amorphous InGaO_x (In/Ga = 2/1), H on metal at an O vacancy holding two H (charge +2) / HSE06 on r2SCAN geometries (remark: such values missed their lab check, which had only other elements; a learned potential made the glass; some sites include a lasting rearrangement of the glass) / ²H nuclear quadrupole coupling constant C_Q (mean absolute value, 8 sites): 0.056 MHz / ²H nuclear quadrupole coupling constant C_Q (absolute value, minimum over 8 sites): 0.032 MHz / max. absolute ²H QCC (C_Q, 8 sites): 0.081 MHz / 1σ spread in the magnitude of C_Q(²H) across 8 sites: 0.019 MHz
Ga₂O₃ (amorphous), hydroxyl's H at interstitial H (charge -1; with two electrons trapped on metals) / DFT-r2SCAN (remark: such values missed their lab check, which had only other elements; a learned potential made the glass; some sites may ionize in a larger cell; most sites include a lasting rearrangement of the glass) / ²H nuclear quadrupole coupling constant C_Q (mean absolute value, 34 sites): 0.235 MHz / ²H nuclear quadrupole coupling constant C_Q (absolute value, minimum over 34 sites): 0.117 MHz / max. absolute ²H QCC (C_Q, 34 sites): 0.307 MHz / 1σ spread in the magnitude of C_Q(²H) across 34 sites: 0.048 MHz / mean magnitude of the nuclear quadrupole coupling constant C_Q of ²H over the 29 sites whose O is bonded to 2 Ga: 0.235 MHz / mean magnitude of the nuclear quadrupole coupling constant C_Q of ²H over the 3 sites whose O is bonded to 3 Ga: 0.215 MHz
amorphous phase of In-Ga-Zn-O with 1:1:2 cation stoichiometry, H on metal at interstitial H (charge -1) / LAK on r2SCAN geometries (remark: such values missed their lab check, which had only other elements; a learned potential made the glass; some sites include a lasting rearrangement of the glass; most sites probably have a lower form) / ²H nuclear quadrupole coupling constant C_Q (mean absolute value, 33 sites): 0.063 MHz / ²H nuclear quadrupole coupling constant C_Q (absolute value, minimum over 33 sites): 0.032 MHz / max. absolute ²H QCC (C_Q, 33 sites): 0.112 MHz / 1σ spread in the magnitude of C_Q(²H) across 33 sites: 0.022 MHz / size of the quadrupole coupling C_Q of ²H, mean over the 8 sites where it's bonded to 1 Ga and 1 Zn: 0.072 MHz / size of the quadrupole coupling C_Q of ²H, mean over the 4 sites where it's bonded to 1 In and 1 Ga: 0.075 MHz
amorphous InGaO_x (In/Ga = 3/1), H on metal at an O vacancy holding one H (charge -1; with two electrons trapped on metals) / LAK on r2SCAN geometries (remark: such values missed their lab check, which had only other elements; a learned potential made the glass; most sites may ionize in a larger cell; some sites aren't minima in HSE06; some sites include a lasting rearrangement of the glass; most sites are probably less stable than at charge +1) / size of the quadrupole coupling C_Q of ²H, mean over the 7 sites where it's bonded to 1 In and 1 Ga: 0.075 MHz
amorphous phase of In-Ga-Zn-O with 4:2:3 cation stoichiometry, hydroxyl's H at interstitial H (charge -1; with two electrons trapped on metals) / LAK on r2SCAN geometries (remark: such values missed their lab check, which had only other elements; a learned potential made the glass; most sites may ionize in a larger cell; some sites include a lasting rearrangement of the glass; most sites are probably less stable than at charge +1) / ²H nuclear quadrupole coupling constant C_Q (mean absolute value, 24 sites): 0.229 MHz / ²H nuclear quadrupole coupling constant C_Q (absolute value, minimum over 24 sites): 0.111 MHz / max. absolute ²H QCC (C_Q, 24 sites): 0.291 MHz / 1σ spread in the magnitude of C_Q(²H) across 24 sites: 0.051 MHz
amorphous phase of In-Ga-Zn-O with 3:1:1 cation stoichiometry, hydroxyl's H at interstitial H (charge -1; with two electrons trapped on metals) / DFT-r2SCAN (remark: such values missed their lab check, which had only other elements; a learned potential made the glass; most sites may ionize in a larger cell; some sites aren't minima in HSE06; most sites include a lasting rearrangement of the glass; most sites are probably less stable than at charge +1) / site-averaged ²H NMR quadrupolar coupling magnitude C_Q (4 sites whose oxygen is bonded to 1 indium and 2 zinc neighbours): 0.207 MHz
amorphous InZnO_x (In/Zn = 2/1), H on metal at an O vacancy holding one H (charge +1) / DFT-r2SCAN (remark: such values missed their lab check, which had only other elements; a learned potential made the glass; some sites aren't minima in HSE06; some sites include a lasting rearrangement of the glass) / ²H nuclear quadrupole coupling constant C_Q (mean absolute value, 24 sites): 0.052 MHz / ²H nuclear quadrupole coupling constant C_Q (absolute value, minimum over 24 sites): 0.022 MHz / max. absolute ²H QCC (C_Q, 24 sites): 0.084 MHz / 1σ spread in the magnitude of C_Q(²H) across 24 sites: 0.014 MHz / mean magnitude of the nuclear quadrupole coupling constant C_Q of ²H over the 15 sites bonded to 2 In: 0.053 MHz / size of the quadrupole coupling C_Q of ²H, mean over the 3 sites where it's bonded to 2 In and 1 Zn: 0.038 MHz
amorphous InZnO_x (In/Zn = 1/3), H on metal at an O vacancy holding one H (charge +1) / HSE06 on r2SCAN geometries (remark: such values missed their lab check, which had only other elements; a learned potential made the glass; some sites aren't minima in HSE06; some sites include a lasting rearrangement of the glass) / ²H nuclear quadrupole coupling constant C_Q (mean absolute value, 21 sites): 0.051 MHz / ²H nuclear quadrupole coupling constant C_Q (absolute value, minimum over 21 sites): 0.030 MHz / max. absolute ²H QCC (C_Q, 21 sites): 0.093 MHz / 1σ spread in the magnitude of C_Q(²H) across 21 sites: 0.016 MHz / size of the quadrupole coupling C_Q of ²H, mean over the 7 sites where it's bonded to 1 In and 1 Zn: 0.060 MHz / size of the quadrupole coupling C_Q of ²H, mean over the 3 sites where it's bonded to 1 In and 2 Zn: 0.044 MHz
amorphous GaZnO_x (Ga/Zn = 2/1), H on metal at an O vacancy holding one H (charge -1; with two electrons trapped on metals) / DFT-r2SCAN (remark: such values missed their lab check, which had only other elements; a learned potential made the glass; some sites may ionize in a larger cell; some sites include a lasting rearrangement of the glass) / size of the quadrupole coupling C_Q of ²H, mean over the 11 sites where it's bonded to 1 Ga and 1 Zn: 0.074 MHz
amorphous InGaO_x (In/Ga = 1/2), H on metal at an O vacancy holding two H (charge +2) / HSE06 on r2SCAN geometries (remark: such values missed their lab check, which had only other elements; a learned potential made the glass; some sites aren't minima in HSE06; some sites include a lasting rearrangement of the glass) / ²H nuclear quadrupole coupling constant C_Q (mean absolute value, 8 sites): 0.069 MHz / ²H nuclear quadrupole coupling constant C_Q (absolute value, minimum over 8 sites): 0.040 MHz / max. absolute ²H QCC (C_Q, 8 sites): 0.094 MHz / 1σ spread in the magnitude of C_Q(²H) across 8 sites: 0.017 MHz / mean magnitude of the nuclear quadrupole coupling constant C_Q of ²H over the 3 sites bonded to 1 Ga: 0.077 MHz / mean magnitude of the nuclear quadrupole coupling constant C_Q of ²H over the 3 sites bonded to 2 Ga: 0.066 MHz
amorphous In-Ga-Zn oxide (In:Ga:Zn = 2:3:1), H on metal at interstitial H (charge -1) / DFT-r2SCAN (remark: such values missed their lab check, which had only other elements; a learned potential made the glass; some sites aren't minima in HSE06; some sites include a lasting rearrangement of the glass; most sites probably have a lower form) / ²H nuclear quadrupole coupling constant C_Q (mean absolute value, 32 sites): 0.062 MHz / ²H nuclear quadrupole coupling constant C_Q (absolute value, minimum over 32 sites): 0.028 MHz / max. absolute ²H QCC (C_Q, 32 sites): 0.096 MHz / 1σ spread in the magnitude of C_Q(²H) across 32 sites: 0.018 MHz / mean magnitude of the nuclear quadrupole coupling constant C_Q of ²H over the 3 sites bonded to 1 Ga: 0.079 MHz / size of the quadrupole coupling C_Q of ²H, mean over the 5 sites where it's bonded to 1 Ga and 1 Zn: 0.074 MHz
a-InGaZnO₄ model prepared by cooling at 270 K/ps, hydroxyl's H at interstitial H (charge +1) / LAK on r2SCAN geometries (remark: such values missed their lab check, which had only other elements; a learned potential made the glass; some sites include a lasting rearrangement of the glass) / ²H nuclear quadrupole coupling constant C_Q (mean absolute value, 36 sites): 0.247 MHz / ²H nuclear quadrupole coupling constant C_Q (absolute value, minimum over 36 sites): 0.124 MHz / max. absolute ²H QCC (C_Q, 36 sites): 0.307 MHz / 1σ spread in the magnitude of C_Q(²H) across 36 sites: 0.048 MHz / site-averaged ²H NMR quadrupolar coupling magnitude C_Q (7 sites whose oxygen is bonded to 2 indium and 1 zinc neighbours): 0.255 MHz
amorphous In-Ga-Zn oxide (In:Ga:Zn = 1:4:1), hydroxyl's H at interstitial H (charge -1; with two electrons trapped on metals) / HSE06 on r2SCAN geometries (remark: such values missed their lab check, which had only other elements; a learned potential made the glass; some sites may ionize in a larger cell; some sites aren't minima in HSE06; most sites include a lasting rearrangement of the glass; most sites are probably less stable than at charge +1) / site-averaged ²H NMR quadrupolar coupling magnitude C_Q (4 sites whose oxygen is bonded to 1 indium and 2 gallium neighbours): 0.224 MHz / size of the quadrupole coupling C_Q of ²H (mean over the 4 sites where its O is bonded to 1 In, 1 Ga and 1 Zn): 0.270 MHz
amorphous phase of In-Ga-Zn-O with 5:1:3 cation stoichiometry, hydroxyl's H at interstitial H (charge -1; with two electrons trapped on metals) / DFT-r2SCAN (remark: such values missed their lab check, which had only other elements; a learned potential made the glass; most sites may ionize in a larger cell; some sites aren't minima in HSE06; most sites include a lasting rearrangement of the glass; most sites are probably less stable than at charge +1) / ²H nuclear quadrupole coupling constant C_Q (mean absolute value, 26 sites): 0.210 MHz / ²H nuclear quadrupole coupling constant C_Q (absolute value, minimum over 26 sites): 0.058 MHz / max. absolute ²H QCC (C_Q, 26 sites): 0.299 MHz / 1σ spread in the magnitude of C_Q(²H) across 26 sites: 0.061 MHz / site-averaged ²H NMR quadrupolar coupling magnitude C_Q (10 sites whose oxygen is bonded to 2 indium and 1 zinc neighbours): 0.212 MHz / mean magnitude of the nuclear quadrupole coupling constant C_Q of ²H over the 4 sites whose O is bonded to 3 In: 0.227 MHz
amorphous phase of In-Ga-Zn-O with 2:1:1 cation stoichiometry, hydroxyl's H at interstitial H (charge +1) / DFT-r2SCAN (remark: such values missed their lab check, which had only other elements; a learned potential made the glass; some sites aren't minima in HSE06; some sites include a lasting rearrangement of the glass) / ²H nuclear quadrupole coupling constant C_Q (mean absolute value, 33 sites): 0.233 MHz / ²H nuclear quadrupole coupling constant C_Q (absolute value, minimum over 33 sites): 0.142 MHz / max. absolute ²H QCC (C_Q, 33 sites): 0.299 MHz / 1σ spread in the magnitude of C_Q(²H) across 33 sites: 0.048 MHz / site-averaged ²H NMR quadrupolar coupling magnitude C_Q (7 sites whose oxygen is bonded to 2 indium and 1 zinc neighbours): 0.234 MHz / mean magnitude of the nuclear quadrupole coupling constant C_Q of ²H over the 8 sites whose O is bonded to 3 In: 0.257 MHz
amorphous InGaO_x (In/Ga = 1/1), H on metal at interstitial H (charge -1) / DFT-r2SCAN (remark: such values missed their lab check, which had only other elements; a learned potential made the glass; some sites include a lasting rearrangement of the glass; most sites probably have a lower form) / mean magnitude of the nuclear quadrupole coupling constant C_Q of ²H over the 7 sites bonded to 2 In: 0.059 MHz / size of the quadrupole coupling C_Q of ²H, mean over the 14 sites where it's bonded to 1 In and 1 Ga: 0.080 MHz
amorphous GaZnO_x (Ga/Zn = 1/5), H on metal at an O vacancy holding two H (charge 0) / DFT-r2SCAN (remark: such values missed their lab check, which had only other elements; a learned potential made the glass; most sites include a lasting rearrangement of the glass) / mean magnitude of the nuclear quadrupole coupling constant C_Q of ²H over the 4 sites bonded to 3 Zn: 0.048 MHz
amorphous In-Ga-Zn oxide (In:Ga:Zn = 1:1:4), H on metal at an O vacancy holding two H (charge 0) / LAK on r2SCAN geometries (remark: such values missed their lab check, which had only other elements; a learned potential made the glass; some sites include a lasting rearrangement of the glass) / ²H nuclear quadrupole coupling constant C_Q (mean absolute value, 12 sites): 0.062 MHz / ²H nuclear quadrupole coupling constant C_Q (absolute value, minimum over 12 sites): 0.045 MHz / max. absolute ²H QCC (C_Q, 12 sites): 0.092 MHz / 1σ spread in the magnitude of C_Q(²H) across 12 sites: 0.013 MHz